Simulation summary

At the r2SCAN level, an O atom (neighbours In at 2.10 Å (which has 5 O), In at 2.13 Å (5 O), In at 2.18 Å (6 O); 2.51 Å from the defect) at interstitial H (charge -1; as H on metal; nearest metals Zn at 1.7 Å, Zn at 1.7 Å, Ga at 2.2 Å, In at 2.8 Å and In at 3.0 Å) in amorphous InGaZnO4 (a-InGaZnO4) (remark: not checked against measurements; a learned potential made the glass; usually not the lowest form at this charge; without the cell's charged background, about 0.2 eV higher per unit of positive charge; with the core hole its sign may differ) shows an O 1s BE shift (initial state only) vs. mean O BE of the defect-free film of -0.90 eV and an initial-state O 1s core-level binding energy shift relative to the same atom in the defect-free structure of -0.73 eV.